First-principles data

MnFe2Ni3 (Pmmm), (110) surface, 6.1 Å film
functional: PBEsol
⟨d_NN⟩: 2.431 Å
separation of the film's two opposite outermost atomic planes: 4.445 Å
shortest interatomic distance d_min: 2.394 Å

MoN2W(11-20) surface (P-6m2), 5.7 Å thin film
functional: PBEsol
⟨d_NN⟩: 2.077 Å
separation of the film's two opposite outermost atomic planes: 4.110 Å
shortest interatomic distance d_min: 2.039 Å

thallium bismuth selenide(11-20) surface (R-3m), 8.6 Å thin film
functional: PBE
⟨d_NN⟩: 2.851 Å
separation of the film's two opposite outermost atomic planes: 6.764 Å
shortest interatomic distance d_min: 2.718 Å

silver(III) oxide(010) surface (Fdd2), 9.6 Å thin film
functional: PBEsol
⟨d_NN⟩: 1.967 Å
separation of the film's two opposite outermost atomic planes: 8.377 Å
shortest interatomic distance d_min: 1.946 Å